{"compound": "Al1 O6 Pt1 Sr2", "space_group": "#166", "method": "r2SCAN", "minimum Al–O interatomic distance [Å]": 1.87, "minimum Pt–O interatomic distance [Å]": 1.96, "minimum Sr–O interatomic distance [Å]": 2.71}
{"compound": "Cu2 Pt5 Ta1", "space_group": "#139", "method": "r2SCAN", "minimum Pt–Cu interatomic distance [Å]": 2.63, "Pt–Pt nearest-neighbor distance [Å]": 2.76, "minimum Ta–Pt interatomic distance [Å]": 2.76}
{"compound": "BiGaTeO6", "space_group": "P-31c", "method": "r2SCAN shifted to the HSE06 gap+SOC", "RI (long-wavelength limit)": 2.14, "electronic part of the relative permittivity (εel)": 4.60, "n(589 nm)": 2.23, "long-wavelength birefringence": 0.019, "optical birefringence at 589 nm": 0.028, "Abbe's number": 17}
{"compound": "Co1 Ni2 O6 Te1", "space_group": "#146", "method": "HSE06", "maximum magnitude of the atomic-sphere moment μ(Co) [Bohr magnetons]": 2.60, "maximum magnitude of the atomic-sphere moment μ(Ni) [Bohr magnetons]": 1.71}